First-principles data

r2SCAN predicts that orthorhombic TiLi$_2$SiO$_5$ (space group Pnma) has a calculated bandgap energy of 3.8 eV. HSE06 predicts that Cs2TaCl4F2 (space group C2/m) has a calculated bandgap energy of 2.5 eV.